Au₂InSn₃ (P6̄m2), neutral Au monovacancy (next to 2 Au and 6 Sn), 36-atom cell; PBEsol; average DOS within approximately ±0.4 eV of the Fermi level: 0.460 states/eV per atom